DFT results

compound, space group, system, theory, remark, result
Sn2Se3, R-3m, -, HISS, -, density of states N(E) averaged over approximately EF ± 0.2 eV 0.261 states/eV per atom
Zr2IrP, P21/m, -, LDA, -, density of states N(E) averaged over approximately EF ± 0.2 eV 0.728 states/eV per atom
Ni3Co (100), #44, 6.1 Å thick, HSE06, "doubtful: the run may have ended in a false, metastable or unconverged electronic or spin state", density of states N(E) averaged over approximately EF ± 0.2 eV 0.205 states/eV per atom; spin polarization P close to the Fermi level 26.50 %; maximum atom-resolved spin moment 2.310 Bohr magnetons
CuAgLa (001), #12, 11.5 Å thick, HSE06, -, density of states N(E) averaged over approximately EF ± 0.2 eV 0.524 states/eV per atom